Simulation summary

amorphous SiO2 with 4.1 OH per nm², reaction O-H* + Ru(EtCp)2 → O-Ru(EtCp)* + EtCpH (Ru(EtCp)2 = bis(ethylcyclopentadienyl)ruthenium) at a full inhibitor layer of dichlorodimethylsilane (bound by SiMe2Cl2 + H* → SiC2H6Cl* + HCl; 2.8 per nm²), less one molecule per cell,, 1.45 nm² cell; ωB97M-V//r2SCAN+rVV10 (remark: not checked against measurements; one patch of a glass that a learned potential made; the slab has a lower form); transition-state energy (relative to the separated reactants): 1.76 eV; activation barrier (from the adsorbed state): 2.75 eV; reaction energy (from the separated reactants to the adsorbed products): 1.06 eV; reaction energy (from the separated reactants to the separated products): 1.89 eV